DD-PBE0 on HSE06 geometries run on θ-Al2O3 (C2/m), Hf on Al's site next to Mg on Al's site, charge -1, spin 1/2, on the Al site with 6 O at a mean 1.93 Å and the Al site with 6 O at a mean 1.93 Å, about C1 symmetry, nucleus: Al with 6 O at 1.80 to 1.98 Å, 3.06 Å from the atom with the most spin (remark: the isotropic part lacks core polarization) finished: a_iso(²⁷Al) = 61.6 MHz, b(²⁷Al) = (A_∥ − A_iso)/2 = 1.70 MHz